Calculated properties

amorphous InGaZnO₄, O atom (neighbours Ga at 1.81 Å (which has 4 O), Zn at 1.86 Å (3 O), Zn at 2.03 Å (4 O); 3.14 Å from the defect) at an O vacancy (charge 0; the missing O was bonded to 1 In, 1 Ga and 1 Zn; nearest metals In at 1.6 Å, Ga at 1.7 Å, Zn at 2.2 Å, Zn at 3.0 Å and Ga at 3.6 Å), 1 eV broadening, energy scale calibrated to ZnO's measured peak
functional: r2SCAN with a full core hole
remark: such values missed their lab check; a learned potential made the glass
E_onset (O K-edge, σ = 0.25 Mb): 531.86 eV
center of gravity of the O K-edge absorption from 528 to 548 eV: 538.73 eV
1st peak energy in O K-XANES (of 2 peaks): 534.6 eV
O K-edge absorption peak energy (2nd of 2 peaks): 545.4 eV